Computed values

monoclinic Tl2ScPaSe4 [P2/m, #10]; r²SCAN+rVV10; net spin moment 0.2 μB per atom